First-principles data

crystal & space group & case & functional & remark & result \\
\hline
YMoN3 & C2/c & (010) surface, ending in 2 N over Y, from the bulk band edges & r2SCAN & - & E$_{vac}$ − E$_{VBM}$ 6.25 eV \\
S4 Sr1 Y2 & Pnma, #62 & F$_{S}$ center, Wyck. 4c, x/a = 0.48, y/b = 0.25, z/c = 0.28 & r2SCAN with HSE06 band edges & - & ε(1+/0) − E$_{v}$ 2.73 eV; E$_{c}$ − ε(1+/0) 0.03 eV \\
alpha-Al$_{2}$O$_{3}$ & R$\bar{3}$c, #167 & nearest-neighbor Cu$_{i}$–N$_{O}$ pair & r2SCAN & N_O–Cu_i(+5) may not be converged & pairing energy for N$_{O}^{•••}$ + Cu$_{i}^{••}$ → (N$_{O}$-Cu$_{i}$)$^{•••••}$ (positive = bound) -1.51 eV \\
ZrS1.256O0.744 & P-3m1 & random alloy & r2SCAN+rVV10 & The cell didn't keep the structure that is given, since its atoms lie 0.35 Å (rms) from their sites, so its values are those of a distorted form & E$_{form}$ -2.40 eV/atom \\
As3 Ge2 Si1 & C2/m, #12 & - & r2SCAN+rVV10 with HSE06 band edges & - & Fermi-level limit for hole doping measured upward from the top of the valence band -0.44 eV; depth of the n-type pinning level below E$_{C}$ -0.02 eV \\
FeWN2 & P63/mmc & (0001) surface, ending in half a plane of Fe over N & r2SCAN & - & azimuthally averaged tensile surface stress 0.7 N/m \\
As2 Ge1 Te4 & R$\bar{3}$m, #166 & V$_{Te}$ center, Wyck. 6c, x/a = 0, y/b = 0, z/c = 0.13 & DD-RSH-CAM & further charges may be stable & ε(2+/0) − E$_{v}$ 0.29 eV; E$_{c}$ − ε(2+/0) 0.02 eV \\
Zn$_{0.943}$Pb$_{0.057}$Se & F$\bar{4}$3m, #216 & random solid solution & HSE06 & - & calculated band gap 1.87 eV \\